Q: What does r²SCAN give for Ga₂NiS₄ (space group C2, #5)?
A: The electrons per atom (filled shells, Ni 3d) is 8.4, the band centre from the valence band top (filled shells, Ni 3d) is -2.76 eV, the electrons per atom (filled shells, Ga 4s) is 1.0, the band centre from the valence band top (filled shells, Ga 4s) is -8.05 eV, the electrons per atom (filled shells, Ga 4p) is 1.7 and the electrons per atom (filled shells, S 3p) is 4.6.

Q: What does r²SCAN give for Na2Nb4O7(SeO3)4 (space group P-1)?
A: The electrons per atom (filled shells, Nb 4d) is 2.5, the band centre from the valence band top (filled shells, Nb 4d) is -3.70 eV, the electrons per atom (filled shells, Se 4p) is 2.1, the band centre from the valence band top (filled shells, Se 4p) is -4.84 eV, the electrons per atom (filled shells, O 2p) is 4.9 and the band centre from the valence band top (filled shells, O 2p) is -2.53 eV.

Q: What does r²SCAN give for Ba5Sn2As (space group I4/mcm)?
A: The electrons per atom (filled shells, Ba 5p) is 6.0, the band centre from the Fermi level (filled shells, Ba 5p) is -14.52 eV, the electrons per atom (filled shells, Sn 5s) is 1.7, the band centre from the Fermi level (filled shells, Sn 5s) is -6.92 eV, the electrons per atom (filled shells, Sn 5p) is 4.1 and the band centre from the Fermi level (filled shells, Sn 5p) is -1.53 eV.

Task: estimate the r²SCAN+rVV10 result for TcAg₃Br₆Cl₂ (space group C2/m, #12).
Answer: electrons per atom (filled shells, Cl 3p) 5.5 and band centre from the Fermi level (filled shells, Cl 3p) -3.01 eV

Task: estimate the r²SCAN result for Al₅Sr₃Ba₂Ge (space group P6̄m2, #187).
Answer: electrons per atom (filled shells, Ge 4p) 4.2 and band centre from the Fermi level (filled shells, Ge 4p) -1.04 eV

Q: What does r²SCAN give for YAs₃O₉ (space group Cc, #9)?
A: The electrons per atom (filled shells, Y 4d) is 1.1, the band centre from the valence band top (filled shells, Y 4d) is -2.60 eV, the electrons per atom (filled shells, As 4s) is 0.5, the band centre from the valence band top (filled shells, As 4s) is -8.52 eV, the electrons per atom (filled shells, As 4p) is 1.2 and the band centre from the valence band top (filled shells, As 4p) is -4.59 eV.

Q: What does r²SCAN+U+rVV10 give for WFeO₄Cl (space group P4/nmm, #129)?
A: The electrons per atom (filled shells, Fe 3d) is 5.6, the band centre from the valence band top (filled shells, Fe 3d) is -5.49 eV, the electrons per atom (filled shells, W 5d) is 3.1, the band centre from the valence band top (filled shells, W 5d) is -3.75 eV, the electrons per atom (filled shells, O 2p) is 4.9 and the band centre from the valence band top (filled shells, O 2p) is -2.37 eV.

Q: What does r²SCAN give for Ca3AgAu3 (space group Imm2)?
A: The electrons per atom (filled shells, Ag 4d) is 9.9, the band centre from the Fermi level (filled shells, Ag 4d) is -4.98 eV, the electrons per atom (filled shells, Au 5d) is 9.8 and the band centre from the Fermi level (filled shells, Au 5d) is -4.67 eV.

Task: estimate the r²SCAN result for Al₅Ag₄Ca₂ (space group Immm, #71).
Answer: electrons per atom (filled shells, Ag 4d) 9.8, band centre from the Fermi level (filled shells, Ag 4d) -5.60 eV, electrons per atom (filled shells, Al 3p) 2.7 and band centre from the Fermi level (filled shells, Al 3p) -2.88 eV

Q: What does r²SCAN give for V2RhPt3 (space group Pmm2)?
A: The electrons per atom (filled shells, V 3d) is 3.8, the band centre from the Fermi level (filled shells, V 3d) is -2.01 eV, the electrons per atom (filled shells, Rh 4d) is 8.3, the band centre from the Fermi level (filled shells, Rh 4d) is -2.78 eV, the electrons per atom (filled shells, Pt 5d) is 8.9 and the band centre from the Fermi level (filled shells, Pt 5d) is -3.85 eV.

Task: estimate the r²SCAN result for CoLaCa₂Sr (space group P4/mmm, #123).
Answer: electrons per atom (filled shells, La 5d) 2.8, band centre from the Fermi level (filled shells, La 5d) -1.27 eV, electrons per atom (filled shells, La 4f) 0.2, band centre from the Fermi level (filled shells, La 4f) -0.89 eV, electrons per atom (filled shells, Co 3d) 8.1 and band centre from the Fermi level (filled shells, Co 3d) -1.55 eV

Q: What does r²SCAN give for Au₁₄CrGe (space group Amm2, #38)?
A: The electrons per atom (filled shells, Cr 3d) is 5.0, the band centre from the Fermi level (filled shells, Cr 3d) is -1.66 eV, the electrons per atom (filled shells, Au 5d) is 9.7, the band centre from the Fermi level (filled shells, Au 5d) is -4.38 eV, the electrons per atom (filled shells, Ge 4s) is 1.7 and the band centre from the Fermi level (filled shells, Ge 4s) is -8.32 eV.

Task: estimate the r²SCAN result for Li₆AtBr₅ (space group C2/m, #12).
Answer: electrons per atom (filled shells, At 6p) 5.7, band centre from the valence band top (filled shells, At 6p) -0.88 eV, electrons per atom (filled shells, Br 4p) 5.7 and band centre from the valence band top (filled shells, Br 4p) -2.15 eV

Q: What does r²SCAN+rVV10 give for C₁₄H₁₈BrNO₃ (space group P1̄, #2)?
A: The electrons per atom (filled shells, C 2p) is 2.7, the band centre from the valence band top (filled shells, C 2p) is -5.70 eV, the electrons per atom (filled shells, H 1s) is 0.7, the band centre from the valence band top (filled shells, H 1s) is -5.94 eV, the electrons per atom (filled shells, O 2p) is 4.4 and the band centre from the valence band top (filled shells, O 2p) is -4.89 eV.

Task: estimate the r²SCAN result for Sn₂Zn₃PtPd (space group P6₃/mmc, #194).
Answer: electrons per atom (filled shells, Sn 5s) 1.6, band centre from the Fermi level (filled shells, Sn 5s) -7.51 eV, electrons per atom (filled shells, Sn 5p) 2.9 and band centre from the Fermi level (filled shells, Sn 5p) -3.36 eV

Task: estimate the r²SCAN result for SnCu₄Sr₂Sb₃ (space group P4̄m2, #115).
Answer: electrons per atom (filled shells, Cu 3d) 9.8, band centre from the Fermi level (filled shells, Cu 3d) -3.11 eV, electrons per atom (filled shells, Sn 5s) 1.7, band centre from the Fermi level (filled shells, Sn 5s) -7.06 eV, electrons per atom (filled shells, Sn 5p) 3.1 and band centre from the Fermi level (filled shells, Sn 5p) -3.07 eV

Q: What does r²SCAN give for GaCuIr (space group P6̄m2, #187)?
A: The electrons per atom (filled shells, Ga 4p) is 2.4 and the band centre from the Fermi level (filled shells, Ga 4p) is -4.62 eV.

Q: What does r²SCAN+rVV10 give for ordered Rb₀.₂₅K₀.₅Li₀.₂₅Cl (space group Cmcm, #63)?
A: The electrons per atom (filled shells, Rb 4p) is 6.0, the band centre from the valence band top (filled shells, Rb 4p) is -8.66 eV, the electrons per atom (filled shells, K 3p) is 6.0, the band centre from the valence band top (filled shells, K 3p) is -10.83 eV, the electrons per atom (filled shells, Cl 3p) is 5.8 and the band centre from the valence band top (filled shells, Cl 3p) is -0.78 eV.

Task: estimate the r²SCAN result for La5Cu2Zn (space group I4/mcm).
Answer: electrons per atom (filled shells, Zn 3d) 9.9 and band centre from the Fermi level (filled shells, Zn 3d) -7.04 eV

Task: estimate the r²SCAN result for Ag₅Ca₆Si (space group Cmmm, #65).
Answer: electrons per atom (filled shells, Ag 4d) 9.9, band centre from the Fermi level (filled shells, Ag 4d) -5.01 eV, electrons per atom (filled shells, Si 3p) 4.2 and band centre from the Fermi level (filled shells, Si 3p) -1.51 eV

Task: estimate the r²SCAN+rVV10 result for ordered Cs₀.₅Rb₀.₅InBr₄ (space group I4̄, #82).
Answer: electrons per atom (filled shells, In 5p) 1.4, electrons per atom (filled shells, Br 4p) 5.5 and band centre from the valence band top (filled shells, Br 4p) -1.01 eV

Q: What does r²SCAN+rVV10 give for ZnLaCsTe₃ (space group Cmcm, #63)?
A: The electrons per atom (filled shells, Cs 5p) is 6.0, the band centre from the valence band top (filled shells, Cs 5p) is -8.20 eV, the electrons per atom (filled shells, La 5d) is 1.9, the electrons per atom (filled shells, La 4f) is 0.2, the band centre from the valence band top (filled shells, La 4f) is -0.82 eV and the electrons per atom (filled shells, Zn 3d) is 10.

Q: What does r²SCAN+rVV10 give for ordered Mg₀.₄Cd₀.₂Zn₀.₄Se (space group Imm2, #44)?
A: The electrons per atom (filled shells, Cd 4d) is 10, the band centre from the valence band top (filled shells, Cd 4d) is -7.82 eV, the electrons per atom (filled shells, Zn 3d) is 10, the band centre from the valence band top (filled shells, Zn 3d) is -6.21 eV, the electrons per atom (filled shells, Se 4p) is 5.3 and the band centre from the valence band top (filled shells, Se 4p) is -2.11 eV.

Q: What does r²SCAN give for NdMnSi (space group P4/nmm)?
A: The electrons per atom (filled shells, Nd 5d) is 2.3, the band centre from the Fermi level (filled shells, Nd 5d) is -2.11 eV, the electrons per atom (filled shells, Mn 3d) is 5.6, the band centre from the Fermi level (filled shells, Mn 3d) is -3.37 eV, the electrons per atom (filled shells, Si 3p) is 3.3 and the band centre from the Fermi level (filled shells, Si 3p) is -2.72 eV.

Q: What does r²SCAN give for VSc₅N₆ (space group C2/m, #12)?
A: The electrons per atom (filled shells, Sc 3d) is 1.4, the band centre from the Fermi level (filled shells, Sc 3d) is -3.45 eV, the electrons per atom (filled shells, V 3d) is 3.3, the band centre from the Fermi level (filled shells, V 3d) is -2.50 eV, the electrons per atom (filled shells, N 2p) is 4.3 and the band centre from the Fermi level (filled shells, N 2p) is -3.49 eV.

Q: What does r²SCAN give for Zn₃Mo (space group P6₃/mmc, #194)?
A: The electrons per atom (filled shells, Mo 4d) is 6.3, the band centre from the Fermi level (filled shells, Mo 4d) is -1.95 eV, the electrons per atom (filled shells, Zn 3d) is 10 and the band centre from the Fermi level (filled shells, Zn 3d) is -7.42 eV.

Q: What does r²SCAN give for EuGa2(SeO3)4 (space group P2/m)?
A: The electrons per atom (filled shells, Ga 4p) is 0.7, the band centre from the valence band top (filled shells, Ga 4p) is -8.50 eV, the electrons per atom (filled shells, Se 4p) is 2.1, the band centre from the valence band top (filled shells, Se 4p) is -8.66 eV, the electrons per atom (filled shells, O 2p) is 4.7 and the band centre from the valence band top (filled shells, O 2p) is -6.55 eV.

Q: What does r²SCAN give for GaCo₂Sm₆ (space group Immm, #71)?
A: The electrons per atom (filled shells, Sm 5d) is 2.2, the band centre from the Fermi level (filled shells, Sm 5d) is -1.46 eV, the electrons per atom (filled shells, Co 3d) is 7.9, the band centre from the Fermi level (filled shells, Co 3d) is -1.72 eV, the electrons per atom (filled shells, Ga 4s) is 1.2 and the band centre from the Fermi level (filled shells, Ga 4s) is -6.09 eV.

Task: estimate the r²SCAN result for Fe₆Ge₂Si (space group P6̄2m, #189).
Answer: electrons per atom (filled shells, Si 3p) 3.1 and band centre from the Fermi level (filled shells, Si 3p) -4.91 eV

Q: What does r²SCAN give for Au₃CuMg₂ (space group Cmmm, #65)?
A: The electrons per atom (filled shells, Cu 3d) is 9.8, the band centre from the Fermi level (filled shells, Cu 3d) is -2.49 eV, the electrons per atom (filled shells, Au 5d) is 9.8 and the band centre from the Fermi level (filled shells, Au 5d) is -4.99 eV.

Q: What does r²SCAN+rVV10 give for RePb₂F₈ (space group P1̄, #2)?
A: The electrons per atom (filled shells, F 2p) is 5.6 and the band centre from the valence band top (filled shells, F 2p) is -4.96 eV.

Task: estimate the r²SCAN result for La2RhIr3Sb4 (space group P-4m2).
Answer: electrons per atom (filled shells, La 5d) 2.2, band centre from the Fermi level (filled shells, La 5d) -2.60 eV, electrons per atom (filled shells, La 4f) 0.2, band centre from the Fermi level (filled shells, La 4f) -1.84 eV, electrons per atom (filled shells, Rh 4d) 8.5 and band centre from the Fermi level (filled shells, Rh 4d) -2.61 eV